r²SCAN predicts that TmRh3B (Pm-3m) has an imaginary dielectric function ε2 (interband only) at 3 eV of 14 and an imaginary dielectric function ε2 (interband only) at 5 eV of 9.5.
r²SCAN predicts that Ca4RhAg (P4/mmm) has an imaginary dielectric function ε2 (interband only) at 0.5 eV of 15, an imaginary dielectric function ε2 (interband only) at 0.75 eV of 32, an imaginary dielectric function ε2 (interband only) at 1 eV of 34, an imaginary dielectric function ε2 (interband only) at 1.25 eV of 33, an imaginary dielectric function ε2 (interband only) at 1.5 eV of 29 and an imaginary dielectric function ε2 (interband only) at 2 eV of 11.
r²SCAN gives Zr2RhIr (Cmcm) an imaginary dielectric function ε2 (interband only) at 0.5 eV of 42, an imaginary dielectric function ε2 (interband only) at 0.75 eV of 34, an imaginary dielectric function ε2 (interband only) at 1 eV of 37, an imaginary dielectric function ε2 (interband only) at 1.25 eV of 34, an imaginary dielectric function ε2 (interband only) at 1.5 eV of 27 and an imaginary dielectric function ε2 (interband only) at 2 eV of 21.
r²SCAN gives SrCaSi3 (Cmcm) an imaginary dielectric function ε2 (interband only) at 3 eV of 13 and an imaginary dielectric function ε2 (interband only) at 5 eV of 7.7.
r²SCAN gives NbV2B6 (P6/mmm) an imaginary dielectric function ε2 (interband only) at 3 eV of 12 and an imaginary dielectric function ε2 (interband only) at 5 eV of 9.6.
r²SCAN gives Y2RhSi3 (P63/mmc) an imaginary dielectric function ε2 (interband only) at 3 eV of 14 and an imaginary dielectric function ε2 (interband only) at 5 eV of 9.3.
r²SCAN gives Ti4GeC3 MAX phase an imaginary dielectric function ε2 (interband only) at 0.5 eV of 23, an imaginary dielectric function ε2 (interband only) at 0.75 eV of 31, an imaginary dielectric function ε2 (interband only) at 1 eV of 32, an imaginary dielectric function ε2 (interband only) at 1.25 eV of 27, an imaginary dielectric function ε2 (interband only) at 1.5 eV of 24 and an imaginary dielectric function ε2 (interband only) at 2 eV of 24.
r²SCAN predicts that Y3IrPdAl2Sn2 (Amm2) has an imaginary dielectric function ε2 (interband only) at 0.5 eV of 32, an imaginary dielectric function ε2 (interband only) at 0.75 eV of 28, an imaginary dielectric function ε2 (interband only) at 1 eV of 30, an imaginary dielectric function ε2 (interband only) at 1.25 eV of 22, an imaginary dielectric function ε2 (interband only) at 1.5 eV of 17 and an imaginary dielectric function ε2 (interband only) at 2 eV of 16.